Q: What does HSE06 ΔSCF on r²SCAN+rVV10 geometries give for a surface Zr atom (bonded to 6 O, and to S of the adsorbate; 1.8 Å below the adsorbate-free surface's top heavy atom; one of 2 alike) beside reacted H2S (split into SH (on Zr) and H (on O)) on hydroxylated m-ZrO2(-111) slab with 4.5 bridge-bonded OH per nm² of surface (coverage 0.75 × 10¹⁴ cm⁻²) (remark: its lab check passed, but had no case like this; other products may be lower; less sure for a transition metal in a compound)?
A: The binding energy offset of the zirconium 3d5/2 photoemission peak from the substrate's own peak is -0.02 eV.